Calculated properties

| formula | system | functional | Cu–P distance to the 4 nearest P neighbors [Å] | Cu–P stretching force constant for the 4 nearest P neighbors [eV/Å²] |
|---|---|---|---|---|
| B3 aluminum phosphide | point defect Cu_Al, q = -2 | HSE06 | 2.32 | 3.5 |